formula & symmetry & system & method & remark & result \\
\hline
Pca21-phase ZrO$_2$ doped with 6.25% Gd and 3.12% Si (cation-site basis) and containing 1.56% compensating O vacancies (O-site basis) & - & zero external stress, random alloy modelled by one Zr$_{29}$Gd$_2$SiO$_{63}$ SQS & r2SCAN+rVV10 & not checked against measurements & B$_H$ 202 GPa; arithmetic mean of the Voigt and Reuss shear moduli 88 GPa \\
dipolar dissociation (DD) channel e⁻ + RuOI → O⁻ + [RuI]⁺ + e⁻ (gas phase) & - & - & B2GP-PLYP-D3(BJ)//ωB97X-D3(BJ) & not checked against measurements; a ground state's spin is unsure & thermodynamic energy threshold E$_{thr}$ at 0 K 11.32 eV \\
an isolated pair of neutral Se and Pb atoms & - & lowest electronic state found, relative to the separate atoms & scalar-relativistic r2SCAN & not checked against measurements; lacks spin-orbit coupling, which matters here & interaction energy at a separation of 1.8 Å 3.408 eV; interaction energy at a separation of 2 Å -1.824 eV; interaction energy at a separation of 2.2 Å -3.884 eV \\
hydroxylated low-cristobalite SiO$_2$(101) with 4.9 non-geminal silanols per nm², after 0.6 HF per nm² have adsorbed & - & reaction HF(g) → HF(surface, split or whole), 1.63 nm² surface cell & r2SCAN+rVV10 & not checked against measurements & mean differential reaction energy over the range from zero to this coverage -1.04 eV \\
bridged organosilica glass (SiCOH) with 25% CH$_2$ and 75% O bridges (simulated as Si$_{32}$C$_{16}$O$_{48}$H$_{32}$) & - & one HF molecule, single-cell bottleneck in a ring containing 9 silicon, 1 carbon and 8 oxygen atoms, center-to-nearest-atom distance 2.17 Å in the pristine glass, closest approach 1.57 Å between H and O & PBE0-D3(BJ) on r2SCAN+rVV10 geometries & not checked against measurements; the glass is a bond-switching model & E$_{TS}$ − E$_{gas}$ for permeation (TS: highest point of the easiest path through the glass, gas: free-gas reference state) 0.10 eV; diffusion barrier (highest point on the lowest-barrier path through the glass, relative to the lowest-energy site) 0.56 eV \\
SiH3 adsorbed on Si(100)-(2×1), with one OH and one H on each dimer, and every OH on the same side of the row & - & coverage 0.85 per nm², reacted: SiOH4 (with OH from the surface, unbound) & RPBE-D3//r2SCAN+rVV10 & not checked against measurements; other products may be lower & E$_{ads}$ for reactive adsorption from the gas phase (negative if exothermic) -0.98 eV \\
pristine Mo(110) against AlN(0001) whose top-layer Al atoms carry NH$_2$ (75%) or NH$_3$ (25%) & - & initial uptake of Mo(CO)6 with no inhibitor, P$_{prec}$ = 10 Pa & transition-state theory on optB88-vdW//r2SCAN+rVV10 (no better than guessing on published processes) & r2SCAN+rVV10 missed its lab check on sticking probabilities; first steps on ideal surfaces, not a film's selectivity; this approach missed its lab check on selectivity; uptake on Mo(110) may be too high & log10[uptake rate on Mo(110) / uptake rate on AlN] at 150 °C 14.3; log10[uptake rate on Mo(110) / uptake rate on AlN] at 250 °C 12.2; log10[uptake rate on Mo(110) / uptake rate on AlN] at 350 °C 10.8 \\
non-crystalline In–Ga–Zn oxide with [In]:[Ga]:[Zn] = 5:1:6 & - & O atom (bonded to 3 In and 1 Zn; 2.67 Å from the defect) at an O vacancy holding one H (charge +1; as H on metal; the missing O was bonded to 1 In and 3 Zn; nearest metals Zn at 1.8 Å, In at 2.1 Å, Zn at 2.4 Å, Zn at 2.4 Å and In at 3.6 Å) & r2SCAN meta-GGA & not checked against measurements; a learned potential made the glass; without the cell's charged background, about 0.2 eV higher per unit of positive charge; with the core hole its sign may differ & initial-state O 1s core-level binding energy shift relative to the O average in the defect-free film 0.09 eV; O 1s BE shift (initial state only, same atom, defective minus pristine) 0.09 eV \\
PBr$_2$⁻ + O dissociation channel of isolated POBr$_2$⁻ & - & - & ωB97M-V//ωB97X-D3(BJ) & not checked against measurements & dissociation energy D_0 6.79 eV \\
InNi$_2$La & Pmma & r2SCAN-relaxed structure, b < a < c & GGA-PBEsol & - & mean Fermi velocity v$_F$ 4.42 ×10⁵ m/s \\
h-BN monolayer, free-standing, with a 21.8° tilt grain boundary of 5- and 7-membered rings with like-atom B-B bonds, and one Ni atom & - & at its adsorption site for approach from above, sheet supercell of 96 atoms & r2SCAN+rVV10 & the cell has a second, opposite boundary & ε$_{HOMO}$ relative to E$_{vac}$ on the atom's side -4.05 eV; LUMO energy relative to the vacuum level on the atom's side -2.63 eV \\
paratellurite (TeO$_2$) & - & Li interstitial defect & HSE06 hybrid DFT & this charge state isn't settled & distance between Li and its nearest neighbor O in the -1 charge state 1.93 Å \\
tetragonal (P4mm) BaTiO$_3$(001) sandwiched between SrO-terminated SrRuO$_3$(001) electrodes under short-circuit conditions & - & 17 cation planes thick, ending in TiO2, cubic perovskite SrRuO3 strained to fit the film, abrupt single-domain model, with Zr in place of all the outermost cations at its top interface & r2SCAN+rVV10 & not checked against measurements; a band edge is near the Fermi level in r2SCAN+rVV10, so carriers may spill into the film; such voltages were far off in lab checks, mostly with the wrong sign & top-minus-bottom electron barrier asymmetry at D = 0, expressed as a voltage 0.06 V \\
gas-phase dissociative electron attachment e⁻ + GeCl3(StBu) → GeCl2(StBu) + Cl⁻ & - & - & B2GP-PLYP-D3(BJ)//ωB97X-D3(BJ) & not checked against measurements & thermodynamic energy threshold E$_{thr}$ at 0 K 0.24 eV \\
gas-phase dissociative ionization e⁻ + AlCl(NMe2) → Al(NMe2)⁺ + Cl + 2 e⁻ & - & - & PBE0-D3(BJ)//ωB97X-D3(BJ) & not checked against measurements & thermodynamic energy threshold E$_{thr}$ at 0 K 11.13 eV \\
PtTe & R-3m & r2SCAN structure & HSE06 + Boltzmann transport with a constant relaxation time & the same calculation in r2SCAN missed its lab check on Hall coefficients for a constant mean free path; without dispersion, so weakly bound layers or chains may lie too far apart & ordinary R$_H$ at 295 K (H ∥ a, low-field limit, negative if electron-like) 1.43 ×10⁻¹⁰ m³/C; R$_H$ (ordinary, B → 0, B ∥ c, T = 295 K, negative if electron-like) 1.91 ×10⁻¹⁰ m³/C; ordinary Hall effect (OHE) coefficient averaged over orientations at 295 K (weak field, negative for electrons) 1.59 ×10⁻¹⁰ m³/C \\
reaction AlH2(acac)* → AlH(acac)* + H* on Al/Rh-terminated RhAl(110) & - & acac: acetylacetonate & RPBE//rev-vdW-DF2 & this method puts whole depositions too far uphill & ΔE$_{rxn}$ (species adsorbed separately) -0.03 eV \\
Y5Ir3 & P63/mcm & r2SCAN structure & LAK & the structure isn't fully relaxed & areal ballistic conductance for transport normal to the (0001) plane 0.272 ×10¹⁵ S/m²; areal ballistic conductance for transport normal to the (10-10) plane 0.212 ×10¹⁵ S/m²; areal ballistic conductance for transport normal to the (11-20) plane 0.212 ×10¹⁵ S/m²; areal ballistic conductance for transport normal to the (10-11) plane 0.253 ×10¹⁵ S/m² \\
InGaZnO4 & P2/m & Pt on Ga's site, Ga and Zn ordered in rows, charge 0, spin 1/2, about Cs symmetry, nucleus: O with 1 Ga at 1.83 Å, 1 Zn at 2.01 Å and 1 Pt at 2.02 Å, 2.02 Å from the atom with the most spin, mean of 2 alike & r2SCAN on HSE06 geometries & - & oxygen-17 quadrupole coupling constant (QCC) 5.90 MHz; ∫(ρ↑ − ρ↓) dV over the atom's Voronoi cell 0.046 electrons \\
adlayer of MeCp on Al/Sc-terminated Al3Sc(111) & - & surface cell area 1.16 nm² & rev-vdW-DF2 & not checked against measurements & mean reaction energy per adsorbate for forming the adlayer from CH$_4$(g) and H$_2$(g), at 0.9 nm⁻² 4.85 eV; mean reaction energy per adsorbate for forming the adlayer from CH$_4$(g) and H$_2$(g), at 1.7 nm⁻² 4.94 eV; mean reaction energy per adsorbate for forming the adlayer from CH$_4$(g) and H$_2$(g), at 2.6 nm⁻² 5.08 eV \\
non-crystalline In–Ga–Zn oxide with [In]:[Ga]:[Zn] = 1:3:2 & - & In atom (neighbours O at 2.07, 2.15, 2.21, 2.23 and 2.24 Å; nearest metal Zn at 3.16 Å; 5.44 Å from the defect) at an O vacancy (charge +1; the missing O was bonded to 1 In, 1 Ga and 1 Zn; nearest metals In at 2.3 Å, Zn at 2.3 Å, Ga at 2.6 Å, Zn at 3.2 Å and Ga at 3.6 Å) & LAK on r2SCAN geometries & not checked against measurements; a learned potential made the glass; it may ionize in a larger cell; the isotropic part lacks core polarization; this form is never the stable one in HSE06 & A$_{iso}$(¹¹⁵In) 75.0 MHz; weakest principal hyperfine coupling to the indium-115 nucleus 74.0 MHz; ¹¹⁵In hyperfine interaction along the principal axis of second-strongest coupling 75.0 MHz; strongest principal hyperfine coupling to the indium-115 nucleus 75.0 MHz \\
bare NiAl (110) substrate & - & N atom (bonded to 3 C, and to Al of the surface) of intact adsorbed NMe3, adsorbate coverage of 1.08 per nm² & r2SCAN ΔSCF on r2SCAN+rVV10 geometries & not checked against measurements & initial-state part of the N 1s shift (relative to N bonded to 3 C in gaseous NMe3, after adding the adsorbate-free surface's work function) 2.95 eV \\
GaS monolayer on a polar CuInP$_2$S$_6$ monolayer & - & √3×√3 supercell stacked on 1×1 with a 30° rotation, lattice mismatch taken up by the polar layer, whose dipole points towards the GaS on its side with Cu & r2SCAN+rVV10 & not checked against measurements & valence band maximum relative to the vacuum above (at Γ in the supercell's folded zone) -6.075 eV; VBM weight on layer 1 from the bottom 100 %; VBM weight on layer 2 from the bottom 0.00 %; energy of the conduction band bottom at the supercell zone center relative to the top-side vacuum -4.086 eV; fraction of the CBM probability density in layer 1 from the bottom 94 %; fraction of the CBM probability density in layer 2 from the bottom 6 % \\
the gas-phase dissociation Mo(NtBu)2Br⁺ → Mo(NtBu)2⁺ + Br & - & - & ωB97M-V//ωB97X-D3(BJ) & not checked against measurements & dissociation energy D_0 2.99 eV \\